Computed values

r²SCAN+SOC run on CoGa₃ in Cmcm finished: Co orbital moment for magnetization along the a axis = 0.019 μB
r²SCAN run on Rb₂HgF₅ in C2/c finished: Vzz at the Hg nucleus = -12.8 ×10²¹ V/m², ηQ(Hg) = 0.60
r²SCAN+rVV10 run on I41md TaAs(001) on P-31m Ta2N(10-10) (remark: the work of separation and contact potential missed their lab checks) finished: ideal work of separation = 2.48 J/m^2, shortest film–substrate distance = 2.49 angstrom, work function difference (TaAs minus Ta₂N) = -0.01 eV
r²SCAN run on Sr₉In₄ in I4/m finished: bulk resistivity times mean free path along the axis where the product is largest = 111 ×10⁻¹⁶ Ω m²